Computed values

formula; space group; system; measured; theory; remark; specific surface energy [J/m2]
Sr2Ni9Sn; Cmmm; (001) surface; -; r2SCAN; -; 1.46
Pb5Bi4(110) surface; C2/m, No. 12; -; -; r2SCAN+rVV10; -; 0.42
Ti11OsB24(12-32) surface; R-3m, No. 166; -; -; r2SCAN; -; 3.01
SbTe; P-3m1; (10-15) surface; -; r2SCAN+D4; -; 0.36
ordered MgTe0.25Se0.75(110) surface; Pmn21, No. 31; -; -; r2SCAN+rVV10; -; 0.55
Zr2Zn(102) surface; I4/mmm, No. 139; -; -; r2SCAN; -; 1.83
Mn5Fe; P-3m1; (10-11) surface; -; r2SCAN; -; 1.87
MnNi4Ga3; P4/mmm; (001) surface; -; r2SCAN; -; 1.90
hexagonal elpasolite Cs2NaAlF6(01-12) surface; R-3m, No. 166; -; -; r2SCAN; -; 0.31
Sr3Pb2MgO8; Pm; (001) surface; -; r2SCAN; may be polar; 0.90
Sc3Ni2(01-1) surface; P-1, No. 2; no spin; -; r2SCAN; -; 1.39
body-centered cubic Zr(110) surface; -; -; Zr (α (hcp), P63/mmc): mean surface energy 1.9 J/m²; r2SCAN; -; 1.56